Calculated properties

compound & system & theory & average interatomic distance in the bonds that stretch [angstrom] \\
\hline
α-cristobalite SiO2(101) with 4.9 single silanols per nm² & band of the symmetric Si-C stretch of CH3 bonded to Si (mixed with the symmetric Si-O stretch of O bonded to two Si; one mode per cell) at the reacting site before the step O-SiMe3* + BCl3 → O-BCl2* + SiMe3Cl (earlier: SiMe3(NMe2) binds at O-H and loses NMe2 as HNMe2), 1.6 nm² cell & PBEsol & 1.864 \\